DFT results

At the LC-ωPBE-D3(BJ)/SMD//B3LYP-D4 level, the aqueous-phase reaction of HF with the cyclic silicon nitride cluster SiF2NH(SiH2NH) that breaks the Si–N bond of SiF2-NH (with 3 extra explicit water molecules and 1 M etchant, via an associative route) (remark: this method missed its lab check; in ωB97M-V/SMD it lies below a neighboring minimum, so is no barrier from that side) shows a Gibbs free energy change from the isolated reactants to the second transition state (involving 2 H transfers) at 25 °C of 14.4 kJ mol⁻¹ and a free energy at 25 °C of the third activated complex (cleavage of the Si-N bond) with the separated reactants taken as zero of -68.9 kJ mol⁻¹.
According to ωB97M-V/C-PCM//B3LYP-D4, Si–O bond cleavage in the low-k organosilicate cluster model Si(CH3)(OH)2–OSi(OH)3 by two HF molecules in aqueous solution (3 more waters included explicitly, 1 mol dm⁻³ etchant with its components already associated, proceeds associatively) (remark: this method missed its lab check; in ωB97M-V/SMD it lies below a neighboring minimum, so is no barrier from that side) has a free energy of the second transition state (Si–O bond breaking and 2 hydrogen transfers) with respect to the isolated reactants at 25 °C of 55.0 kJ mol⁻¹.